Simulation summary

[DD-PBE0 on HSE06 geometries] β-Si3N4 (space group P63/m), mercury substitutional on silicon (HgSi), charge +1, spin 3/2, about C1 symmetry, nucleus: Si with 4 N at 1.71 to 1.74 Å, 1.74 Å from the atom with the most spin, the lower in isotropic coupling's size of 2 such (remark: the ground state is unsure): ∫(ρ↑ − ρ↓) dV over the atom's Voronoi cell = 0.005 electrons
[PBEsol on HSE06 geometries] zinc-blende InP (space group F-43m), In on P's site, charge 0, spin 1, about C3v symmetry, nucleus: In with 3 P at 2.56 to 2.57 Å and 1 In at 2.65 Å, 2.65 Å from the atom with the most spin: ∫(ρ↑ − ρ↓) dV over the atom's Voronoi cell = 0.010 electrons